Calculated properties

amorphous HfO2 with 6.7 OH per nm², reaction O-[C6H15Si]* + HfCl4 → O-HfCl3* + [C6H15Si]Cl at a full inhibitor layer of butyl(dimethylamino)dimethylsilane (bound by SiMe2(nBu)(NMe2) + H* → SiC6H15* + C2H7N; 2.5 per nm²), 1.19 nm² cell by r2SCAN+rVV10 (remark: not checked against measurements; one patch of a glass that a learned potential made) => ETS relative to the separated reactants 1.49 eV, barrier height measured from the adsorbed state 1.97 eV, reaction energy with the products still adsorbed, referenced to the separated reactants -0.45 eV, reaction energy between isolated reactants and isolated products -0.19 eV